DFT results

- Pt2Ni2GeSi3 (Pm): DFT-PBEsol minimum first-shell distance around Ni 2.351 Å, longest Ni–X distance (X = first-shell neighbor) 2.909 Å
- Fe4CoPtNi4 (No. 6): DFT-PBE minimum first-shell distance around Ni 2.507 Å, longest Ni–X distance (X = first-shell neighbor) 2.639 Å